{"formula": "B20 nickel monosilicide", "sg": "P213", "case": "under uniaxial strain of -1.5% in the [110] direction", "xc": "SevenNet-0 (machine-learned potential)", "strain energy [meV atom⁻¹]": 0.669, "uniaxial stress σ (positive in tension) [GPa]": -1.210}
{"formula": "intermetallic In3Sn2", "sg": "Fmmm", "case": "(001) in-plane biaxial strain of +0.8%", "xc": "LDA", "remark": "doubtful", "strain energy [meV atom⁻¹]": 0.438}